DFT results

## Sc2ZrO (Cmmm, #65), (130) facet
r2SCAN results
work function φ: 3.90 eV

## UMoC2 (Pnma, #62), (103) facet
PBEsol results
work function φ: 3.86 eV

## Sc2Ir5SiB2 (P4/mbm, #127), (110) facet
r2SCAN results
work function φ: 4.51 eV

## Hf2Co3Ni4 (C2/m), (001) surface
r2SCAN results
work function φ: 4.64 eV